Calculated properties

Within PBEsol, a (11-20)-oriented surface of AgLa2Si3 (space group P-6m2) (8.4 Å film) is found to have a WF of 3.68 eV.
Within r2SCAN+SOC, a (0 0 1)-oriented surface of GeHf (space group Fm-3m) (21.5 Å film) is found to have a WF of 4.42 eV.
A (1 1 0)-oriented surface of C2Hf2N3Zr3 (space group I4/mmm) (9.2 Å film) was studied in N12, where its WF equals 2.38 eV.
Within OFR2, a (1 0 0)-oriented surface of Ge2TiZr2 (space group P4/mbm) (10.4 Å film) is found to have a WF of 3.50 eV.
A (1 0 1)-oriented surface of Pd4RhY5 (space group P4/mmm) (10.1 Å film) was studied in PBEsol, where its WF equals 3.61 eV.
A (1 1 0)-oriented surface of MgPdRhSc (space group F-43m) (8.9 Å film) was studied in BLYP, where its WF equals 3.26 eV.
Within PBEsol, the (001) surface of CaIr4Si2 (space group P42/mnm) (9.6 Å film) is found to have a WF of 4.68 eV.
Within WC, a (0001)-oriented surface of Ni3Sn-type AlLa3 (10.7 Å film) is found to have a WF of 2.55 eV.